Ba₂TaN₃ (C2/c), (001) surface, 13.2 Å thick film by rev-vdW-DF2 (remark: doubtful: it includes the strain energy of another functional's geometry) => surface formation energy 0.87 J m-2
β-Co2As2O7 (C2/m), (110) surface, 9.9 Å film by r²SCAN+rVV10 => surface formation energy 0.62 J m-2
In5AlN5As (P3m1), neutral As-on-In antisite (site 3 of 5), 36-atom cell by HSE06 => calculated gap between the highest occupied and lowest unoccupied levels 0.000 eV
Ti₆ZnAs₂ (P6̄2m), (101̄0) surface, 17.8 Å thick film by r2SCAN => electronic DOS in a window of about ±0.2 eV centered on the Fermi energy 0.924 states/eV per atom
Sc₃RhAu₂ (P4/mmm), (110) surface, 9.3 Å thick film by HSE12s+SOC => calculated band gap 0.00 eV
Rh₂ZnB (Cmcm), (110) surface, 8.4 Å thick film by HISS (remark: doubtful: it includes the strain energy of another functional's geometry) => surface formation energy 2.11 J m-2
La2ScZrAs4 (P2/m), neutral Sc vacancy, 32-atom cell, from the pure elements by PBEsol => defect formation energy 4.88 eV
Rb2CoNi2S4 (Fmmm), neutral H interstitial, 36-atom cell by AM05 => M_tot per cell 3 Bohr magnetons, largest atomic spin magnetic moment 0.882 Bohr magnetons
Cr₂NiB₂ (Immm), (010) surface, 10.8 Å thick film by r2SCAN => WF 5.37 eV
HfFe₆Sn₆ (P6/mmm), (101̄1) surface, 12.2 Å thick film by r2SCAN (remark: not the ground state) => magnetization M 1.22 μB/atom
BaSrZnAl (R3m), (112̄0) surface, 6.7 Å thick film by HSE06 (remark: doubtful: it includes the strain energy of another functional's geometry) => surface formation energy 0.56 J m-2
Ag₂GaBO₄ (I4̄), Zn substituting for Ga, sublattice concentration 1/5 by PBEsol => ΔE_sub 1.99 eV
PbCd5S2Se4 (Cm), neutral Se vacancy (site 2 of 4), 36-atom cell by HSE06 => calculated largest energy gap near the Fermi level 1.527 eV, calculated gap between the highest occupied and lowest unoccupied levels 1.527 eV
LaNiGe₂ (Pnma), (001) surface, 10.5 Å thick film by r2SCAN => electronic DOS in a window of about ±0.2 eV centered on the Fermi energy 0.573 states/eV per atom
MgBe₂P₂ (P3̄m1) by HSE06 => calculated band gap 1.29 eV
Hg₂Zn₃S₅ (Imm2) by Stillinger-Weber (force field) => lowest zone-centre optic mode frequency (negative when imaginary) 55.10 cm⁻¹
Ra2CdBi2 (Ibam), neutral Cd interstitial, 30-atom cell, from the pure elements by PET-MAD-S 1.6 (machine-learned potential) => defect formation energy 0.99 eV
Fe₂Ni₅ (C2/m), (100) surface, 15.0 Å thick film by r2SCAN => WF 4.65 eV
Nb2V3Fe (R-3m), Mo substituting for Fe, 1 in 4 by MACE-MPA-0 (machine-learned potential) => ΔE_sub 0.18 eV
MgZnO₂ (P4̄2₁m), neutral vacant Zn site (site 1 of 2), 32-atom supercell by LDA => M_tot per cell 2 Bohr magnetons, largest atomic spin magnetic moment 0.502 Bohr magnetons
Fe₂Co₃, film with its surfaces parallel to the (0001) planes, slab thickness ca. 8 Å, Miller indices {111} in the underlying cubic lattice, Pd substitution at the outermost Co positions by PBEsol+SOC => WF 4.45 eV
Hf₂InN (R3̄m), O substituting for N, sublattice concentration 1/7 by rMS-RPBEl => electronic DOS in a window of about ±0.4 eV centered on the Fermi energy 0.380 states/eV per atom
Ca₅Ir₂Bi (Fmmm), neutral vacant Ir site, 32-atom supercell by N12 => electronic DOS in a window of about ±0.4 eV centered on the Fermi energy 0.490 states/eV per atom
Au3Ag2In4 (P3m1), (11-20) surface, 9.0 Å film by PBEsol (remark: doubtful) => electronic DOS in a window of about ±0.2 eV centered on the Fermi energy 0.438 states/eV per atom
TaNb₂ (I4/mmm), (001) surface, 19.7 Å thick film by HISS+SOC (remark: doubtful: it includes the strain energy of another functional's geometry) => surface formation energy 2.55 J m-2
Ac₂CoCuO₆ (C2/m), neutral vacant O site (site 1 of 2), 40-atom supercell by PBEsol => average outward displacement of the defect's nearest neighbors 0.008 Å, largest host-atom relaxation distance 0.204 Å
Ga₃Al₂BAs₆ (P1), Pb substituting for Al (site 1 of 2), sublattice concentration 1/4 by PBEsol+D3(BJ) => calculated gap between the highest occupied and lowest unoccupied levels 0.000 eV
Ta₂RuSi₂ (C2/m) by SevenNet-l3i5 (machine-learned potential) => formation energy from the elements -0.60 eV/atom
HfAgZn (I4mm) by r²SCAN+rVV10 => calculated band gap 0.00 eV
FeBi₂F₈ (C2/m), (010) surface, 11.0 Å thick film by HSE06 => electron affinity 2.79 eV
WMoGe4 (Cmmm), (010) surface, 12.3 Å film by PBEsol => surface formation energy 1.77 J m-2
CaSn₂ (R3̄m), In substituting for Sn (6-fold site), sublattice concentration 1/16 by rVV10 => electronic DOS in a window of about ±0.4 eV centered on the Fermi energy 0.155 states/eV per atom